First-principles data

YSbS (space group No. 139) by r²SCAN => T_vis of a 10 nm film 44 %
MgNiBN (space group No. 129) by r²SCAN => T_vis of a 10 nm film 35 %
platinum cobaltate (space group No. 166) by r²SCAN+U => T_vis of a 10 nm film 42 %
SrCaBiF2 (space group No. 107) by r²SCAN => T_vis of a 10 nm film 82 %